First-principles data

Within r²SCAN, CrMn (space group Pm-3m) is found to have a maximum magnetic moment on an individual atom of 3.72 Bohr magnetons, a magnetic polarization J of 0.30 T and an abs((N_↑ − N_↓)/(N_↑ + N_↓)) at EF of 2 %.
Within r2SCAN+U+rVV10, PbBiMn2AlO8 (space group C2/m) is found to have a maximum magnetic moment on an individual atom of 2.62 Bohr magnetons, a magnetic polarization J of 0.00 T and an energy change from FM to the most stable non-FM ordering of -2 meV per magnetic atom.
Within r²SCAN, CoRhGe2 (space group Pmc21) is found to have a maximum magnetic moment on an individual atom of 0.96 Bohr magnetons, a magnetic polarization J of 0.00 T, an abs((N_↑ − N_↓)/(N_↑ + N_↓)) at EF of 0.00 % and an energy change from FM to the most stable non-FM ordering of -22 meV per magnetic atom.
Within r²SCAN, TlCuF3 (space group I4/mcm) is found to have a maximum magnetic moment on an individual atom of 0.72 Bohr magnetons, a magnetic polarization J of 0.00 T and an energy change from FM to the most stable non-FM ordering of -60 meV per magnetic atom.
Within r2SCAN+U, FeAl(PO4)2 (space group C2) is found to have a maximum magnetic moment on an individual atom of 3.86 Bohr magnetons, a magnetic polarization J of 0.00 T and an energy change from FM to the most stable non-FM ordering of -5 meV per magnetic atom.
Within r2SCAN+U+rVV10, Pb2NiF6 (space group P-3) (remark: the magnetic order is undecided) is found to have a maximum magnetic moment on an individual atom of 1.75 Bohr magnetons, a magnetic polarization J of 0.20 T and an energy change from FM to the most stable non-FM ordering of 0.0 meV per magnetic atom.
Within r²SCAN, Sc2Zr4Pb2C5 (space group P-3m1) (remark: the magnetic order is undecided) is found to have a maximum magnetic moment on an individual atom of 0.17 Bohr magnetons, a magnetic polarization J of 0.01 T, an abs((N_↑ − N_↓)/(N_↑ + N_↓)) at EF of 38 % and an energy change from FM to the most stable non-FM ordering of 0.0 meV per magnetic atom.
Within r²SCAN, Zr2FeAl3 (space group P63/mmc) is found to have a maximum magnetic moment on an individual atom of 2.65 Bohr magnetons, a magnetic polarization J of 0.00 T, an abs((N_↑ − N_↓)/(N_↑ + N_↓)) at EF of 0.00 % and an energy change from FM to the most stable non-FM ordering of -115.3 meV per magnetic atom.